Simulation summary

6-atom Pd cluster on the bare ZrN(100) surface, without surface reaction / RPBE (remark: the same calculation in r2SCAN+rVV10 missed its lab check; the program warned about an electronic state; the flat form isn't level) / relative energy of the upright or heaped isomer with respect to the flat-lying isomer -0.10 eV
CH2CH2OH adsorbed on Mo(110) precovered with 8.9 Cl per nm², 1.12 nm² cell / rev-vdW-DF2 (remark: this method missed its lab check on clean surfaces; the layer rearranges into a higher form than its reference, and a lower one may exist) / formation energy w.r.t. CH4(g) + H2O(g) + H2(g) 2.61 eV / shift in adsorption energy vs. the clean surface (positive if weaker) 1.72 eV